Simulation summary

| Crystal | Symmetry | Method | Result | experiment |
|---|---|---|---|---|
| CaCrO3 | P-1, #2 | r²SCAN+U | saturation magnetisation μ_0M_s 0.40 T | - |
| K2InPuF8 | I-4m2, #119 | DFT (r2SCAN) | saturation magnetisation μ_0M_s 0.32 T | - |
| PbGa2UCl8 | P2/m, #10 | r²SCAN+rVV10 | saturation magnetisation μ_0M_s 0.064 T | - |
| CaLa3Mn4O12 | Pm, #6 | r²SCAN+U | saturation magnetisation μ_0M_s 0.75 T; spin polarisation at the Fermi level 100 % | La0.75Ca0.25MnO3 (alloy, orthorhombic, Pnma): saturation magnetisation 0.6364 T |
| La9In3N2 | P-3m1, #164 | DFT (r2SCAN) | saturation magnetisation μ_0M_s 0.046 T; spin polarisation at the Fermi level 8 % | - |
| Fe2Co5AlB2 | P4/mbm, #127 | DFT (r2SCAN) | saturation magnetisation μ_0M_s 1.22 T; spin polarisation at the Fermi level 32 % | - |
| RbHgFe2Cl8 | C2/m, #12 | r²SCAN+U+rVV10 | saturation magnetisation μ_0M_s 0.31 T | - |
| Ti2Co5AlB2 | P4/mbm, #127 | DFT (r2SCAN) | saturation magnetisation μ_0M_s 0.16 T; spin polarisation at the Fermi level 72 % | - |
| NiICl4 | C2/c, #15 | r²SCAN+U+rVV10 | saturation magnetisation μ_0M_s 0.074 T; spin polarisation at the Fermi level 97 % | - |
| Am3NbO7 | P-1, #2 | DFT (r2SCAN) | saturation magnetisation μ_0M_s 1.34 T | - |
| Nb3Cr2Ru | P4/mmm, #123 | DFT (r2SCAN) | saturation magnetisation μ_0M_s 0.098 T; spin polarisation at the Fermi level -37 % | - |
| V2Ni8B | Immm, #71 | DFT (r2SCAN) | saturation magnetisation μ_0M_s 0.037 T; spin polarisation at the Fermi level 17 % | - |
| Na3MnCl6 | P21/c, #14 | r²SCAN+U | saturation magnetisation μ_0M_s 0.20 T | - |
| hexagonal close-packed nickel | - | DFT (r2SCAN) | saturation magnetisation μ_0M_s 0.80 T; spin polarisation at the Fermi level -81 % | Ni (Fm-3m): saturation magnetisation 0.608 T (288 K) |
| AmClF2 | Cmcm | DFT (r2SCAN) | saturation magnetisation μ_0M_s 1.00 T | - |
| C16H20CuN4O6 | P-1, #2 | r²SCAN+rVV10 | saturation magnetisation μ_0M_s 0.028 T | - |